LiSb<sub>3</sub>O<sub>8</sub> [P2<sub>1</sub>/c, No. 14] | r2SCAN | net magnetic moment μ: 0.00 μ_B/atom
LiAg2SbS4 [Pmn21] | r2SCAN | net magnetic moment μ: 0.00 μ_B/atom
AuAg<sub>3</sub>Mg<sub>4</sub>Sb<sub>4</sub> [I-4c2, No. 120] | r²SCAN+rVV10 | net magnetic moment μ: 0.00 μ_B/atom
W<sub>2</sub>LuC<sub>3</sub> [P6<sub>3</sub>/mmc, No. 194] | r2SCAN | net magnetic moment μ: 0.00 μ_B/atom
PdLi<sub>2</sub>H<sub>4</sub> [I4/mmm, No. 139] | PBEsol | net magnetic moment μ: 0.00 μ_B/atom
Pb<sub>2</sub>Sc<sub>2</sub>Ca<sub>4</sub>CO [P4/mmm, No. 123] | r2SCAN | net magnetic moment μ: 0.00 μ_B/atom
W<sub>3</sub>O<sub>13</sub>P<sub>2</sub> [P-1, No. 2] | r²SCAN+rVV10 (remark: the magnetic order is undecided) | net magnetic moment μ: 0.08 μ_B/atom
HgZnTe2 [I-42d] | r²SCAN+rVV10 | net magnetic moment μ: 0.00 μ_B/atom
Al<sub>3</sub>AsS<sub>3</sub> [Cm, No. 8] | r2SCAN | net magnetic moment μ: 0.00 μ_B/atom
Hf<sub>4</sub>Cr<sub>3</sub>Na<sub>2</sub>Si<sub>3</sub>O<sub>24</sub> [P1, No. 1] | r2SCAN | net magnetic moment μ: 0.00 μ_B/atom
Ba<sub>3</sub>Cs [Fm-3m, No. 225] | r²SCAN+rVV10 (remark: the magnetic order is undecided) | net magnetic moment μ: 0.00 μ_B/atom
Sb2TeS2 [Pm] | r²SCAN+rVV10 | net magnetic moment μ: 0.00 μ_B/atom
Ir<sub>4</sub>Sb<sub>9</sub>As<sub>3</sub> [R3, No. 146] | r²SCAN+rVV10 | net magnetic moment μ: 0.00 μ_B/atom
UKS<sub>3</sub> [I4/mcm, No. 140] | r2SCAN | net magnetic moment μ: 0.00 μ_B/atom
InMg<sub>2</sub>LiS<sub>4</sub> [P2/m, No. 10] | r2SCAN | net magnetic moment μ: 0.00 μ_B/atom
Rb4SnO4 [P-1] | r2SCAN | net magnetic moment μ: 0.00 μ_B/atom
Rh<sub>2</sub>W [P2<sub>1</sub>/m, No. 11] | r2SCAN | net magnetic moment μ: 0.00 μ_B/atom
Sc<sub>14</sub>LiNa<sub>6</sub>As<sub>7</sub>S<sub>14</sub> [P-3, No. 147] | r²SCAN+rVV10 | net magnetic moment μ: 0.00 μ_B/atom
CrFeO<sub>3</sub> [R3c, No. 161] | r²SCAN+U | net magnetic moment μ: 0.00 μ_B/atom
TiUPa [P6<sub>3</sub>/mmc, No. 194] | r2SCAN | net magnetic moment μ: 0.00 μ_B/atom
NbHfONS<sub>2</sub> [P2<sub>1</sub>, No. 4] | r²SCAN+rVV10 | net magnetic moment μ: 0.00 μ_B/atom
VHfN<sub>3</sub> [P6<sub>3</sub>/mmc, No. 194] | r2SCAN | net magnetic moment μ: 0.01 μ_B/atom
CrSiS<sub>3</sub> [P-1, No. 2] | r²SCAN+rVV10 | net magnetic moment μ: 0.00 μ_B/atom
Sc<sub>2</sub>SbTe [R-3m, No. 166] | r2SCAN | net magnetic moment μ: 0.00 μ_B/atom
InBiO<sub>3</sub> [R3c, No. 161] | HSE06 | net magnetic moment μ: 0.00 μ_B/atom
Zr<sub>7</sub>N<sub>6</sub>Cl<sub>2</sub> [P-3m1, No. 164] | r2SCAN | net magnetic moment μ: 0.00 μ_B/atom
TiNb2B4 [Immm] | r2SCAN | net magnetic moment μ: 0.00 μ_B/atom
ZrMn2Fe3 [R3m] | r2SCAN | net magnetic moment μ: 0.00 μ_B/atom
ζ-Mn<sub>2</sub>N | r2SCAN | net magnetic moment μ: 0.00 μ_B/atom
Na5Ge2Se5 [P-1] | r²SCAN+rVV10 | net magnetic moment μ: 0.00 μ_B/atom
TaAs<sub>2</sub> [C2/m, No. 12] | r²SCAN+rVV10 | net magnetic moment μ: 0.00 μ_B/atom
1T-TaSe<sub>2</sub> | LDA | net magnetic moment μ: 0.00 μ_B/atom